Computed values

r²SCAN predicts that Fe1 Y1 (space group No. 194) has an atomic volume of 20 Å3/atom.

LDA predicts that Ag1 As2 Te2 Y3 (space group No. 115) (remark: doubtful: it includes the strain energy of another functional's geometry) has a formation energy per atom of -0.8 eV/atom.

HSE gives BaRhO6I (space group P312) (at 10 GPa) (remark: doubtful: two programs disagree under PBEsol) a calculated band gap of 4.0 eV.

BEEF-vdW gives Al1 As5 B4 (space group No. 44) (remark: doubtful) an electron band mass of 0.33 m₀.